Crystal, System, Functional, Remark, net spin magnetic moment per cell [μ_B], Maximum local spin moment [μ_B]
2H β-GaSe, "Ag incorporated on the Se sublattice, 1 out of 16", rev-vdW-DF2, "doubtful: the moment doesn't fit the electron count, so bands are partly filled on this k-mesh", 0.777, 0.074